Interstitial W in C (Fd-3m) (neutral, 1e20 defects/cm³) was studied in HSE06 (partly with r²SCAN force constants) + T-matrix and Boltzmann transport (remark: the same calculation in r2SCAN missed its lab check; from a small supercell, whose images affect the defect strongly), where its κ_lat at 300 K with defect-induced IFC changes alone (defect mass set to zero) equals 827 W m-1 K-1.
A B-on-In substitution in ZB indium arsenide (neutral) was studied in r²SCAN + T-matrix and Boltzmann transport (remark: this method missed its lab check; the host's gap nearly or wholly closes in this functional), where its phonon thermal conductivity at 300 K and a defect density of 1 × 10¹⁷ cm⁻³ equals 24.2 W m-1 K-1, its lattice component of the thermal conductivity at 300 K with 1 × 10¹⁸ defects per cm³ equals 24.0 W m-1 K-1, its lattice thermal conductivity (LTC) with 1 × 10^19 defects/cm^3 at T = 300 K equals 22.2 W m-1 K-1, its lattice thermal conductivity κL (300 K, 1e20 defects/cm³) equals 15.1 W m-1 K-1 and its lattice thermal conductivity at 300 K for a defect concentration of 1 × 10²¹ cm⁻³ equals 6.60 W m-1 K-1.
An Er-on-Sn substitution in rutile tin dioxide (No. 136) (charge -1, no free-carrier scattering, 1e20 defects/cm³, averaged over directions) was studied in r²SCAN + T-matrix and Boltzmann transport (remark: this method missed its lab check on dopants that give free carriers; the defect's scattering is probably a little low), where its lattice thermal conductivity κL at 300 K including only the force-constant perturbation of the defect equals 39.6 W m-1 K-1.
Within r²SCAN + T-matrix and Boltzmann transport, a La-on-Ga substitution in zinc blende gallium arsenide (neutral, La relaxed off the site, 1e20 defects/cm³) (remark: this method missed its lab check; rough, as an atom is too loosely held to be harmonic) is found to have a κL (300 K, defect mass perturbation only) of 32.1 W m-1 K-1 and a lattice thermal conductivity κL at 300 K including only the force-constant perturbation of the defect of 17.9 W m-1 K-1.
A Mo-on-Hf substitution in monoclinic hafnium oxide (No. 14) (charge +2, no free-carrier scattering, 1e20 defects/cm³, averaged over directions) was studied in PBEsol (partly with r²SCAN force constants) + T-matrix and Boltzmann transport (remark: the same calculation in r2SCAN missed its lab check on dopants that give free carriers; the defect's scattering is probably a little low; the host's anharmonic force constants fit less well than usual), where its 300 K lattice thermal conductivity with phonon MFPs boundary-limited to 20 nm equals 4.87 W m-1 K-1, its 300 K lattice thermal conductivity with phonon MFPs boundary-limited to 100 nm equals 7.52 W m-1 K-1 and its 300 K lattice thermal conductivity with phonon MFPs boundary-limited to 1000 nm equals 10.5 W m-1 K-1.
Interstitial Fe in beta-silicon nitride (charge +1, 3 unpaired electrons, no free-carrier scattering, 1e20 defects/cm³, averaged over directions) was studied in PBEsol (partly with r²SCAN force constants) + T-matrix and Boltzmann transport (remark: the same calculation in r2SCAN missed its lab check on dopants that give free carriers; the defect's scattering is probably a little low; leaves out scattering by the defect's spin or reorientation; this method makes the pure crystal's conductivity far too high), where its κ_lat at 300 K with defect-induced IFC changes alone (defect mass set to zero) equals 140 W m-1 K-1.
Within PBEsol (partly with r²SCAN force constants) + T-matrix and Boltzmann transport, a Sb-on-Ga substitution in wurtzite gallium nitride (charge +2, no free-carrier scattering, 1e20 defects/cm³, averaged over directions) (remark: the same calculation in r2SCAN missed its lab check on dopants that give free carriers; the defect's scattering is probably a little low) is found to have a 300 K lattice thermal conductivity with phonon MFPs boundary-limited to 20 nm of 16.7 W m-1 K-1, a 300 K lattice thermal conductivity with phonon MFPs boundary-limited to 100 nm of 39.4 W m-1 K-1 and a 300 K lattice thermal conductivity with phonon MFPs boundary-limited to 1000 nm of 80.8 W m-1 K-1.
Within r²SCAN + T-matrix and Boltzmann transport, a P-on-Ga substitution in corundum-type gallium oxide (charge +2, no free-carrier scattering, 1e20 defects/cm³, averaged over directions) (remark: this method missed its lab check on dopants that give free carriers; the defect's scattering is probably a little low) is found to have a lattice thermal conductivity κL at 300 K including only the force-constant perturbation of the defect of 15.0 W m-1 K-1.
Within HSE06 (partly with r²SCAN force constants) + T-matrix and Boltzmann transport, the oxygen monovacancy (V_O) in indium gallium zinc oxide (No. 160) (ordered model, (1 Ga + 3 Zn)-coordinated O site, neutral, 1e20 defects/cm³, averaged over directions) (remark: the same calculation in r2SCAN missed its lab check; the real, disordered material conducts heat much less well; a lower structure may have been missed; this charge state may not be the stable one) is found to have a 300 K lattice thermal conductivity with phonon MFPs boundary-limited to 20 nm of 4.97 W m-1 K-1, a 300 K lattice thermal conductivity with phonon MFPs boundary-limited to 100 nm of 8.19 W m-1 K-1 and a 300 K lattice thermal conductivity with phonon MFPs boundary-limited to 1000 nm of 13.5 W m-1 K-1.
A Co-on-C substitution in 4H-silicon carbide (4H polytype, quasi-cubic (k) C site, charge -1, Co relaxed off the site, like an interstitial beside a vacancy, no free-carrier scattering, 1e20 defects/cm³, averaged over directions) was studied in PBEsol (partly with r²SCAN force constants) + T-matrix and Boltzmann transport (remark: the same calculation in r2SCAN missed its lab check on dopants that give free carriers; the defect's scattering is probably a little low; from a small supercell, whose images affect the defect strongly), where its lattice thermal conductivity κL at 300 K including only the force-constant perturbation of the defect equals 150 W m-1 K-1.
Within PBEsol (partly with r²SCAN force constants) + T-matrix and Boltzmann transport, interstitial O in wurtzite aluminum nitride (charge +1, 1 unpaired electron, no free-carrier scattering, averaged over directions) (remark: the same calculation in r2SCAN missed its lab check on dopants that give free carriers; the defect's scattering is probably a little low; leaves out scattering by the defect's spin or reorientation) is found to have a phonon thermal conductivity at 300 K and a defect density of 1 × 10¹⁷ cm⁻³ of 312 W m-1 K-1, a lattice component of the thermal conductivity at 300 K with 1 × 10¹⁸ defects per cm³ of 307 W m-1 K-1, a lattice thermal conductivity (LTC) with 1 × 10^19 defects/cm^3 at T = 300 K of 268 W m-1 K-1, a lattice thermal conductivity κL (300 K, 1e20 defects/cm³) of 157 W m-1 K-1 and a lattice thermal conductivity at 300 K for a defect concentration of 1 × 10²¹ cm⁻³ of 60.4 W m-1 K-1.
Within PBEsol (partly with r²SCAN force constants) + T-matrix and Boltzmann transport, a Ga-on-In substitution in wurtzite indium nitride (neutral, averaged over directions) (remark: the same calculation in r2SCAN missed its lab check; the host's gap nearly or wholly closes in this functional) is found to have a phonon thermal conductivity at 300 K and a defect density of 1 × 10¹⁷ cm⁻³ of 112 W m-1 K-1, a lattice component of the thermal conductivity at 300 K with 1 × 10¹⁸ defects per cm³ of 111 W m-1 K-1, a lattice thermal conductivity (LTC) with 1 × 10^19 defects/cm^3 at T = 300 K of 103 W m-1 K-1, a lattice thermal conductivity κL (300 K, 1e20 defects/cm³) of 72.9 W m-1 K-1 and a lattice thermal conductivity at 300 K for a defect concentration of 1 × 10²¹ cm⁻³ of 34.3 W m-1 K-1.
Interstitial Li in diamond cubic silicon (No. 227) (charge +1, no free-carrier scattering, 1e20 defects/cm³) was studied in PBEsol (partly with r²SCAN force constants) + T-matrix and Boltzmann transport (remark: the same calculation in r2SCAN missed its lab check on dopants that give free carriers), where its κ_lat at 300 K with defect-induced IFC changes alone (defect mass set to zero) equals 113 W m-1 K-1.
A Ru-on-Si substitution in zinc blende GeSi (ordered model, neutral, 1e20 defects/cm³) was studied in HSE06 (partly with r²SCAN force constants) + T-matrix and Boltzmann transport (remark: the same calculation in r2SCAN missed its lab check; from a small supercell, whose images affect the defect strongly; the real, disordered material conducts heat much less well), where its 300 K lattice thermal conductivity with phonon MFPs boundary-limited to 20 nm equals 8.23 W m-1 K-1, its 300 K lattice thermal conductivity with phonon MFPs boundary-limited to 100 nm equals 17.2 W m-1 K-1 and its 300 K lattice thermal conductivity with phonon MFPs boundary-limited to 1000 nm equals 31.1 W m-1 K-1.
F on P's site in zinc-blende BP (F-43m) (neutral, F relaxed off the site, 1e20 defects/cm³) was studied in HSE06 (partly with r²SCAN force constants) + T-matrix and Boltzmann transport (remark: the same calculation in r2SCAN missed its lab check; from a small supercell, whose images affect the defect strongly), where its 300 K lattice thermal conductivity with phonon MFPs boundary-limited to 20 nm equals 24.9 W m-1 K-1, its 300 K lattice thermal conductivity with phonon MFPs boundary-limited to 100 nm equals 49.2 W m-1 K-1 and its 300 K lattice thermal conductivity with phonon MFPs boundary-limited to 1000 nm equals 77.1 W m-1 K-1.
A B-on-Sb substitution in zinc blende aluminum antimonide (charge -2, no free-carrier scattering, 1e20 defects/cm³) was studied in r²SCAN + T-matrix and Boltzmann transport (remark: this method missed its lab check on dopants that give free carriers), where its κL (300 K, defect mass perturbation only) equals 31.8 W m-1 K-1.
A Zn-on-Ga substitution in zinc blende gallium phosphide (charge -1, no free-carrier scattering, 1e20 defects/cm³) was studied in PBEsol (partly with r²SCAN force constants) + T-matrix and Boltzmann transport (remark: the same calculation in r2SCAN missed its lab check on dopants that give free carriers), where its κL (300 K, defect mass perturbation only) equals 96.2 W m-1 K-1.
Interstitial F in diamond-cubic germanium (No. 227) (charge -1, no free-carrier scattering) was studied in HSE06 (partly with r²SCAN force constants) + T-matrix and Boltzmann transport (remark: the same calculation in r2SCAN missed its lab check on dopants that give free carriers), where its phonon thermal conductivity at 300 K and a defect density of 1 × 10¹⁷ cm⁻³ equals 66.5 W m-1 K-1, its lattice component of the thermal conductivity at 300 K with 1 × 10¹⁸ defects per cm³ equals 66.2 W m-1 K-1, its lattice thermal conductivity (LTC) with 1 × 10^19 defects/cm^3 at T = 300 K equals 64.2 W m-1 K-1, its lattice thermal conductivity κL (300 K, 1e20 defects/cm³) equals 54.3 W m-1 K-1 and its lattice thermal conductivity at 300 K for a defect concentration of 1 × 10²¹ cm⁻³ equals 34.3 W m-1 K-1.
Within r²SCAN + T-matrix and Boltzmann transport, a Fe-on-Al substitution in zinc blende aluminum arsenide (No. 216) (charge -1, 4 unpaired electrons, no free-carrier scattering, 1e20 defects/cm³) (remark: this method missed its lab check on dopants that give free carriers; leaves out scattering by the defect's spin or reorientation) is found to have a κL (300 K, defect mass perturbation only) of 75.6 W m-1 K-1.
Within PBEsol (partly with r²SCAN force constants) + T-matrix and Boltzmann transport, a B-on-P substitution in B3 aluminum phosphide (charge -2, no free-carrier scattering, 1e20 defects/cm³) (remark: the same calculation in r2SCAN missed its lab check on dopants that give free carriers; the defect's scattering is probably a little low) is found to have a lattice thermal conductivity κL at 300 K including only the force-constant perturbation of the defect of 72.0 W m-1 K-1.
Within HSE06 (partly with r²SCAN force constants) + T-matrix and Boltzmann transport, an In-on-Be substitution in wurtzite beryllium oxide (No. 186) (charge -1, no free-carrier scattering, 1e20 defects/cm³, averaged over directions) (remark: the same calculation in r2SCAN missed its lab check on dopants that give free carriers; the defect's scattering is probably a little low; from a small supercell, whose images affect the defect strongly) is found to have a lattice thermal conductivity κL at 300 K including only the force-constant perturbation of the defect of 138 W m-1 K-1.
C on In's site in bixbyite In2O3 (Ia-3) (C2-symmetric In site, charge +1, C relaxed off the site, like an interstitial beside a vacancy, no free-carrier scattering) was studied in r²SCAN + T-matrix and Boltzmann transport (remark: this method missed its lab check on dopants that give free carriers; the defect's scattering is probably a little low; rough, as an atom is too loosely held to be harmonic), where its phonon thermal conductivity at 300 K and a defect density of 1 × 10¹⁷ cm⁻³ equals 13.4 W m-1 K-1, its lattice component of the thermal conductivity at 300 K with 1 × 10¹⁸ defects per cm³ equals 13.3 W m-1 K-1, its lattice thermal conductivity (LTC) with 1 × 10^19 defects/cm^3 at T = 300 K equals 12.5 W m-1 K-1 and its lattice thermal conductivity κL (300 K, 1e20 defects/cm³) equals 8.97 W m-1 K-1.
Within r²SCAN + T-matrix and Boltzmann transport, a C-on-Zn substitution in wurtzite zinc oxide (No. 186) (charge +2, C relaxed off the site, no free-carrier scattering, averaged over directions) (remark: this method missed its lab check on dopants that give free carriers; the defect's scattering is probably a little low; rough, as an atom is too loosely held to be harmonic) is found to have a phonon thermal conductivity at 300 K and a defect density of 1 × 10¹⁷ cm⁻³ of 47.8 W m-1 K-1, a lattice component of the thermal conductivity at 300 K with 1 × 10¹⁸ defects per cm³ of 45.4 W m-1 K-1, a lattice thermal conductivity (LTC) with 1 × 10^19 defects/cm^3 at T = 300 K of 34.5 W m-1 K-1, a lattice thermal conductivity κL (300 K, 1e20 defects/cm³) of 15.9 W m-1 K-1 and a lattice thermal conductivity at 300 K for a defect concentration of 1 × 10²¹ cm⁻³ of 4.68 W m-1 K-1.
Within PBEsol (partly with r²SCAN force constants) + T-matrix and Boltzmann transport, Sb on B's site in BN (F-43m) (charge +2, no free-carrier scattering, 1e20 defects/cm³) (remark: the same calculation in r2SCAN missed its lab check on dopants that give free carriers; the defect's scattering is probably a little low; from a small supercell, whose images affect the defect strongly) is found to have a lattice thermal conductivity κL at 300 K including only the force-constant perturbation of the defect of 460 W m-1 K-1.
K on Mg's site in MgO (Fm-3m) (charge -1, no free-carrier scattering) was studied in PBEsol (partly with r²SCAN force constants) + T-matrix and Boltzmann transport (remark: the same calculation in r2SCAN missed its lab check on dopants that give free carriers; the defect's scattering is probably a little low), where its phonon thermal conductivity at 300 K and a defect density of 1 × 10¹⁷ cm⁻³ equals 54.2 W m-1 K-1, its lattice component of the thermal conductivity at 300 K with 1 × 10¹⁸ defects per cm³ equals 54.0 W m-1 K-1, its lattice thermal conductivity (LTC) with 1 × 10^19 defects/cm^3 at T = 300 K equals 52.4 W m-1 K-1, its lattice thermal conductivity κL (300 K, 1e20 defects/cm³) equals 43.0 W m-1 K-1 and its lattice thermal conductivity at 300 K for a defect concentration of 1 × 10²¹ cm⁻³ equals 24.0 W m-1 K-1.
Within r²SCAN + T-matrix and Boltzmann transport, a Te-on-P substitution in ZB indium phosphide (charge +1, no free-carrier scattering, 1e20 defects/cm³) (remark: this method missed its lab check on dopants that give free carriers; the defect's scattering is probably a little low) is found to have a lattice thermal conductivity κL at 300 K including only the force-constant perturbation of the defect of 35.7 W m-1 K-1.
B on Zr's site in monoclinic ZrO2 (P21/c) (charge -1, B relaxed off the site, like an interstitial beside a vacancy, no free-carrier scattering, 1e20 defects/cm³, averaged over directions) was studied in PBEsol (partly with r²SCAN force constants) + T-matrix and Boltzmann transport (remark: the same calculation in r2SCAN missed its lab check on dopants that give free carriers; the host's anharmonic force constants fit less well than usual), where its κL (300 K, defect mass perturbation only) equals 10.3 W m-1 K-1.
Within HSE06 (partly with r²SCAN force constants) + T-matrix and Boltzmann transport, an O-on-As substitution in cubic boron arsenide (No. 216) (charge -1, 2 unpaired electrons, O relaxed off the site, no free-carrier scattering) (remark: the same calculation in r2SCAN missed its lab check on dopants that give free carriers; leaves out scattering by the defect's spin or reorientation; from a small supercell, whose images affect the defect strongly) is found to have a phonon thermal conductivity at 300 K and a defect density of 1 × 10¹⁷ cm⁻³ of 1570 W m-1 K-1, a lattice component of the thermal conductivity at 300 K with 1 × 10¹⁸ defects per cm³ of 1230 W m-1 K-1, a lattice thermal conductivity (LTC) with 1 × 10^19 defects/cm^3 at T = 300 K of 455 W m-1 K-1, a lattice thermal conductivity κL (300 K, 1e20 defects/cm³) of 120 W m-1 K-1 and a lattice thermal conductivity at 300 K for a defect concentration of 1 × 10²¹ cm⁻³ of 40.0 W m-1 K-1.